Calculated properties

Mo1 Re1 S3 Se1 [Cm, monoclinic], 2D sheet, layer count 3 / HSE06+D3(BJ) (remark: doubtful) / work function φ 4.25 eV
Cr2 Hf3 N5 [I4/mmm, tetragonal], (001) surface plane, 10.9 Å thin film / PBEsol / work function φ 2.44 eV